DFT results

VPbO₃ (P4mm) by r2SCAN+U => lowest optic-mode frequency ω_opt,min 131 1/cm
Cu2SiSe3 (Cc) by r2SCAN+D4 => lowest optic-mode frequency ω_opt,min 53 1/cm, maximum phonon frequency ω_max at Γ (with NAC) 451 1/cm, summed width of the hyperbolic frequency windows 68.2 1/cm, lowest IR-active phonon frequency 296 1/cm
beta-Si₃N₄ (P6₃/m) by DFT (r2SCAN) => lowest optic-mode frequency ω_opt,min 185 1/cm, spectral width with ε′ < 0 between 770 and 1250 cm⁻¹ 207.2 1/cm
LuMoO4 (C2/c) by r2SCAN+U+rVV10 => lowest optic-mode frequency ω_opt,min 113 1/cm
V₂FeO₆ (C2/c) by r2SCAN+U => lowest optic-mode frequency ω_opt,min 66 1/cm
CaRaF₄ (Cmc2₁) by r2SCAN+rVV10 => lowest optic-mode frequency ω_opt,min 58 1/cm, maximum phonon frequency ω_max at Γ (with NAC) 493 1/cm, summed width of the hyperbolic frequency windows 340 1/cm, lowest IR-active phonon frequency 61 1/cm
β-Ge₃N₄ by DFT (r2SCAN) => lowest optic-mode frequency ω_opt,min 113 1/cm, spectral width with ε′ < 0 between 770 and 1250 cm⁻¹ 120.8 1/cm
VK₂Te₃O₁₂ (R3̄m) by DFT (r2SCAN) => lowest optic-mode frequency ω_opt,min 41 1/cm
FeMgGe₂O₆ (C2/c) by r2SCAN+U => lowest optic-mode frequency ω_opt,min 110 1/cm
Bi₂TeS₂ (R3m) by r2SCAN+rVV10 => lowest optic-mode frequency ω_opt,min 37 1/cm, maximum phonon frequency ω_max at Γ (with NAC) 244 1/cm
ZrFeSbO₆ (P2₁/c) by DFT (r2SCAN) => lowest optic-mode frequency ω_opt,min 64 1/cm
FeCa₃Si₂O₈ (Pmc2₁) by r2SCAN+U => lowest optic-mode frequency ω_opt,min 47 1/cm
MoIn₃O₇ (P2₁) by r2SCAN+U => lowest optic-mode frequency ω_opt,min 50 1/cm
Ga₅Au₃Sc₂ (Ibam) by DFT (r2SCAN) => lowest optic-mode frequency ω_opt,min 10 1/cm, highest Γ-point phonon frequency without LO–TO splitting 266 1/cm, frequency ω for in-phase motion of scandium and its periodic copies 125.2 1/cm
Bi₂SrTe₄ (R3̄m) by r2SCAN+rVV10 => lowest optic-mode frequency ω_opt,min 27 1/cm, maximum phonon frequency ω_max at Γ (with NAC) 169 1/cm